{"formula": "HfO2", "sg": "Pca21", "case": "F on O's site next to a vacancy of Hf, in its lowest form at each charge", "xc": "r²SCAN", "remark": "its two charges lie on unlike sites or axes; not checked against measurements", "(-1/-3) CTL above the VBM [eV]": 0.85, "d(E_T − E_V)/dp, -1/-3 level [meV/GPa]": 9, "linear pressure coefficient of E_CBM − ε(-1/-3) [meV/GPa]": 3}
{"formula": "polar orthorhombic (Pca21) HfO2 with In on 6.25% of the cation sites and Nb on 6.25% of the cation sites", "case": "stress-free, one quasi-random Hf28In2Nb2O64 cell, uniform polarization reversal with the polar and spacer layers swapping roles", "xc": "GGA-PBEsol", "remark": "not checked against measurements", "ΔE_sw (switching barrier) [meV per formula unit]": 75.3, "end-point energy difference of the switching path (final minus initial) at fixed dopant arrangement [meV per formula unit]": 1.2, "spontaneous polarization P_s (half the switched charge along c) [μC cm⁻²]": 54.4}
{"formula": "Ru", "sg": "P6₃/mmc", "case": "interstitial Ru at the basal ⟨a⟩ edge dislocation, b = 1/3⟨11-20⟩, line direction ⟨1-100⟩, slip plane (0001), one defect per 9.3 Å of dislocation line", "xc": "RPBE on PBEsol geometries", "remark": "the same calculation in r2SCAN missed its lab check in other metals; may not be converged with the cell's size", "E_b to the dislocation, positive if attractive [eV]": 7.41}
{"formula": "an O vacancy with added N near the interface of amorphous Al2O3 on amorphous InGa3Zn2O8", "case": "5.2 Å into the amorphous Al2O3 from interface 1", "xc": "HISS", "remark": "one site in one model; not checked against measurements", "nitrogen binding energy (positive when bound, relative to the free atom) for a charge-conserving reaction at q = +1 [eV]": 4.24, "nitrogen binding energy (positive when bound, relative to the free atom) for a charge-conserving reaction at q = 0 [eV]": 6.27}